First-principles data

r2SCAN meta-GGA predicts that cubic CaIn2 (space group Fd-3m) has a V/N of 27.0 Å3/atom.